Calculated properties

Fe in an interstitial position (Fe_i) in cubic aluminium antimonide (AlSb) [F-43m] was studied in DD-RSH-CAM, where its shortest Fe–Al bond length, q = +2 equals 2.79 Å, its shortest Fe–Al bond length, q = +1 equals 2.70 Å and its shortest Fe–Al bond length, q = 0 equals 2.65 Å.